Simulation summary

rev-vdW-DF2//r2SCAN+rVV10 run on chlorinated m-HfO2(-111) (2.3 terminal Cl/nm², 6.9 bridging Cl/nm²), reaction Mo(PhEt)2 → Mo(PhEt)* + PhEt (Mo(PhEt)2 = bis(ethylbenzene)molybdenum), 1.31 nm² cell (remark: r2SCAN+rVV10 missed its lab check on barriers; a lower path may exist; a spin crossing wasn't calculated; includes the strain of a crowded layer; the saddle may be that of another motion) finished: transition-state energy (relative to the separated reactants) = 0.86 eV